At the DFT (r2SCAN) level, Na₈O₁₈Si₆Sn in R3̄m, no. 166 shows an electron mass (in the ab plane) of 0.49 m_e and an electron mass (along c) of 0.54 m_e.